the bimolecular gas-phase exchange MoH3Cl + AlH3 → MoH4 + AlH2Cl was studied in ωB97X-D3(BJ), where its reaction entropy at 298 K and 1 bar equals -2.9 J/(mol K) and its zero-point contribution to the reaction enthalpy equals 1.7 kJ/mol.

Within transition-state theory on HSE06-D3(BJ)//r2SCAN+rVV10, the reaction O-H* + BH3 → O-BH2* + H2 (first ligand exchange) on (101) surface of α-cristobalite SiO2 with 4.9 Q³ silanols per nm² (1.63 nm² cell) (remark: r2SCAN+rVV10 missed its lab check on barriers) is found to have a log10 of the rate constant of crossing the barrier in s⁻¹ (from the adsorbed state, 400 °C) of 5.4.

the gas-phase ligand exchange NbH3Cl2 + BH3 → NbH4Cl + BH2Cl was studied in collision-limit rate theory on ωB97M-V//ωB97X-D3(BJ) (remark: not checked against measurements; no saddle was found, and the real rate may be far lower; the pair may be trapped as a complex), where its log10 of an upper bound on the reaction probability per collision (100 °C, high-pressure limit) equals -14.2, its log10 of an upper bound on the reaction probability per collision (200 °C, high-pressure limit) equals -11.0, its log10 of an upper bound on the reaction probability per collision (300 °C, high-pressure limit) equals -8.9 and its log10 of an upper bound on the reaction probability per collision (400 °C, high-pressure limit) equals -7.4.

Sb on C's site in HfC (space group Fm-3m) was studied in RPBE on r2SCAN geometries (remark: not checked against measurements), where its solution energy (against bulk Sb and diamond) equals 6.03 eV.

Within RPBE on rescaled r2SCAN geometries, an added chlorine atom in amorphous Al60Ti40 (in one cell, at the highest saddle of the easiest endless path, with nearby atoms Ti 2.29, Ti 2.30, Ti 2.32, Al 2.39, Al 2.40 Å away, without zero-point energy) (remark: not checked against measurements; the glass itself settled at a site, which makes this unsure; a most stable site has a host atom moved to another place, and a lower one may have been missed; the chain of hops may not join up in DFT; for H in metallic glasses such barriers are mostly above the measured ones; a learned potential made the glass) is found to have an activation energy of diffusion of 2.08 eV.

Within DFT-r2SCAN, VC (space group Fm-3m) is found to have a Bader charge of V (on the site beside 6 C) of 1.60 e and a Bader charge of C (on the site beside 6 V) of -1.60 e.

Cr incorporated on the Zn sublattice in wurtzite zinc oxide (space group P6_3mc, no. 186) (charge +1, spin 3/2, about Cs symmetry, nucleus: Zn with 4 O at 1.95 to 1.99 Å, 3.32 Å from the atom with the most spin, mean of 2 alike) was studied in DFT-HSE06 (remark: the isotropic part lacks core polarization), where its isotropic ⁶⁷Zn hyperfine coupling a equals 3.03 MHz and its axial ⁶⁷Zn hyperfine coupling b (A∥ = a + 2b) equals 0.22 MHz.

the cleavage of the Al–As bond by H3PO4 in water for the AlCl2(H2O)-AsH2 cluster model of AlAs (3 further explicit waters, etchant at 1 mol/L, a path on which the metal first binds the new group) was studied in ωB97M-V/C-PCM//B3LYP-D4 (remark: this method missed its lab check; includes the metal's uptake of water; the metal may hold too few waters), where its Gibbs energy of the reactant complex relative to the separated reactants (25 °C) equals -10.1 kJ/mol, its Gibbs energy of the first transition state relative to the separated reactants (H transfer, 25 °C) equals -4.0 kJ/mol, its Gibbs energy of the first intermediate relative to the separated reactants (with the bond whole and no new group other than water on the metal, 25 °C) equals -77.3 kJ/mol, its Gibbs energy of the second transition state relative to the separated reactants (Al-O forms, 25 °C) equals -12.1 kJ/mol, its Gibbs energy of the second intermediate relative to the separated reactants (with the bond whole and a new group other than water on the metal, 25 °C) equals -101.1 kJ/mol and its Gibbs energy of the third transition state relative to the separated reactants (Al-As breaks, 25 °C) equals -103.2 kJ/mol.

An O atom (neighbours Ga at 1.83 Å (which has 4 O), Ga at 1.84 Å (4 O), Zn at 1.96 Å (4 O)) in amorphous gallium zinc oxide with an atomic Ga:Zn ratio of 1:5 (defect-free, quenched sample 4, 1 eV broadening, energy scale calibrated to ZnO's measured peak) was studied in r2SCAN with a full core hole (remark: such values missed their lab check; a learned potential made the glass), where its onset of the O K-edge absorption (where the cross-section reaches 0.25 Mb) equals 532.49 eV, its centroid of the O K-edge absorption (over 528 to 548 eV) equals 538.92 eV, its peak energy of the O K-edge absorption (1st of 3 peaks) equals 534.7 eV, its peak energy of the O K-edge absorption (2nd of 3 peaks) equals 537.7 eV and its peak energy of the O K-edge absorption (3rd of 3 peaks) equals 541.3 eV.

Within HISS, interstitial-type O defect near the boundary of non-crystalline Al2O3 on non-crystalline InGa3Zn2O8 (6.9 Å into the amorphous InGa3Zn2O8 from interface 2, bonded to 2 O at charge +2, bonded to 1 Ga + 2 In at charge -2) (remark: one site in one model; the same calculation in HSE06 missed its lab check) is found to have an effective correlation energy U (charge +1) of 0.32 eV.

Within transition-state theory on HSE06-D3(BJ)//r2SCAN+rVV10 with a ωB97M-V cluster correction, the reaction Si-N-H* + WF6 → Si-N-WF5* + HF (next cycle's ligand exchange; following N-H* + SiCl4 → N-SiCl3* + HCl and then N-SiCl3* + NH3 → N-SiCl2(NH2)* + HCl and then N-SiCl2(NH2)* + NH3 → N-SiCl(NH2)2* + HCl and then N-SiCl(NH2)2* + NH3 → N-Si(NH2)3* + HCl; the grafted Si is bonded to one NH of the surface) on β-Si3N4(0001) with 6.0 NH2 and 6.0 NH per nm² (1.50 nm² cell) (remark: r2SCAN+rVV10 missed its lab check on barriers) is found to have a log10 of the rate constant of crossing the barrier in s⁻¹ (from the adsorbed state, 400 °C) of 4.9.

Within DFT-r2SCAN, CuAu (space group P4/mmm, no. 123) (L10 structure) is found to have a Bader charge of Au (on the site beside 8 Cu and 4 Au) of -0.35 e and a Bader charge of Cu (on the site beside 8 Au and 4 Cu) of 0.35 e.

Within DFT-r2SCAN, a Zn atom (bonded to 4 O; 3.82 Å from the defect) at an O vacancy holding two H (charge +2; as one H on metal and a hydroxyl; the missing O was bonded to 3 In and 1 Ga; nearest metals Ga at 1.8 Å, In at 2.2 Å, In at 2.5 Å, In at 2.8 Å and In at 3.6 Å) in amorphous 10:1:1 indium-gallium-zinc oxide (remark: not checked against measurements; a learned potential made the glass; includes a lasting rearrangement of the glass; without the cell's charged background, about 0.2 eV higher per unit of positive charge; with the core hole its sign may differ) is found to have an initial-state Zn 1s binding-energy shift (relative to its element's mean in the defect-free film) of 0.22 eV and an initial-state Zn 1s binding-energy shift (relative to the same atom without the defect) of -0.12 eV.

Within LAK ΔSCF on r2SCAN geometries, an O atom (of a hydroxyl; neighbours Ga at 1.90 Å (which has 4 O), Ga at 2.06 Å (5 O); H at 0.977 Å; 0.98 Å from the defect) at interstitial H (charge +1; as a hydroxyl; nearest metals Ga at 2.4 Å, Ga at 2.6 Å, Ga at 2.9 Å, Ga at 2.9 Å and In at 3.1 Å) in amorphous indium gallium oxide with an atomic In:Ga ratio of 1:5 (remark: a learned potential made the glass; includes a lasting rearrangement of the glass; without the cell's charged background, about 0.2 eV higher per unit of positive charge) is found to have a core-level O 1s binding-energy shift (relative to its element's mean in the defect-free film) of 1.61 eV.

Ti incorporated on the Hf sublattice neighboring an O vacancy in monoclinic hafnium oxide (on the O site with 3 Hf neighbours at a mean 2.08 Å, net spin 1 μB at charge +1 and 2 μB at charge 0) was studied in DFT-r2SCAN (remark: the spin is unsure; this method missed its lab check), where its transition level above valence band (+1/0) equals 3.44 eV and its transition level below conduction band (+1/0) equals 1.15 eV.

Within rev-vdW-DF2 on r2SCAN+rVV10 geometries, one Se atom on free-standing graphene with a four-atom hole (one C and its three neighbours) (remark: barely checked against measurements; a lower site may be missing) is found to have a binding energy (at its deepest site, against the free atom, positive if bound) of 3.52 eV.

Within PBEsol on r2SCAN+rVV10 geometries, a free-standing (001) film of 6 cation layers cut from polar orthorhombic (Pca21) ZrO2 (polar axis c, 1×2 cell, with 2 × (OH⁻ added on the positive face and H⁺ added on the negative face), doped with 2 La for Zr and 1 O vacancy per 53 Å² cell, dopants in the outermost cation layer at the polarization's negative face) (remark: not checked against measurements) is found to have a solution energy (taking up hexagonal La2O3 and giving off monoclinic ZrO2) of -0.689 eV per La.

Within BEEF-vdW on rescaled rev-vdW-DF2 geometries, atomic H on the TiN(100) surface (1.4 H atoms/nm², most stable site) (remark: the same calculation in rev-vdW-DF2 missed its lab check on pure metals; run without spin, though it may be magnetic) is found to have an adsorption energy (H taken from gaseous ½ H2, negative if exothermic) of 0.38 eV.

polar orthorhombic (Pca21) ZrO2 with Nd on 6.25% of the cation sites and compensating vacancies on 1.56% of the O sites ((111) film at +2% biaxial strain, one quasi-random Zr30Nd2O63 cell, single domain, axis 1 the long one and 3 along the polarization as counted from fluorite) was studied in DFT-PBEsol (remark: not checked against measurements), where its elastic constant C11 equals 268 GPa, its elastic constant C22 equals 333 GPa, its elastic constant C33 equals 334 GPa, its elastic constant C23 equals 104 GPa, its elastic constant C13 equals 77 GPa and its elastic constant C12 equals 96 GPa.

HCOOH adsorbed on Ir(211) precovered with 1.8 CH2CHCH2 per nm² (1.09 nm² cell) was studied in RPBE//rev-vdW-DF2 (remark: the same calculation in rev-vdW-DF2 missed its lab check on clean surfaces), where its adsorption energy (negative if bound) equals -0.21 eV and its change in adsorption energy from the clean surface (positive if weaker) equals 0.27 eV.

the aqueous cleavage of the Si-Ge bond of Si(OH)-Ge at a corner of a ten-atom cage cut from silicon and capped with H, as on a (111) face, with Si elsewhere (a cluster model of SiGe) by water (3 further explicit waters, in pure water, direct path with no adduct) was studied in LC-ωPBE-D3(BJ)/SMD//B3LYP-D4 (remark: this method missed its lab check), where its Gibbs energy of the reactant complex relative to the separated reactants (25 °C) equals 11.8 kJ/mol, its Gibbs energy of the intermediate relative to the separated reactants (with the bond broken and a new group on the center, 25 °C) equals 90.3 kJ/mol, its Gibbs energy of the second transition state relative to the separated reactants (H transfer, 25 °C) equals 90.1 kJ/mol and its Gibbs energy of the product complex relative to the separated reactants (25 °C) equals -35.7 kJ/mol.

Within DFT-HSE06, interstitial Ar in wurtzite indium nitride is found to have a distance from the Ar atom to its nearest neighbour, In (charge 0) of 2.51 Å.

Within DFT-r2SCAN, F incorporated on the C sublattice neighboring Sc incorporated on the Si sublattice in 4H-silicon carbide (space group P6_3mc, no. 186) (4H polytype, charge +2, C1 symmetry, atom: the defect's F, with 2 Si and 1 Sc as neighbours) is found to have an on-site force constant (stiffest axis, with all other atoms held) of 12.5 eV/Å², an on-site force constant (middle axis, with all other atoms held) of 4.34 eV/Å² and an on-site force constant (softest axis, with all other atoms held) of 2.94 eV/Å².

Within r2SCAN+rVV10, an adsorbed cobalt cluster of 5 atoms on clean IrO2(110) (lowest heaped or upright form) (remark: the thin slab distorts) is found to have a shortest Co-Co distance within the cluster of 2.27 Å, a shortest distance to a surface O atom of 1.88 Å, a net Bader charge on the cluster of 2.49 e, a net Hirshfeld spin moment on the cluster of 11.0 μB and an adhesion energy against the free cluster frozen in this shape (positive if bound) of 12.33 eV.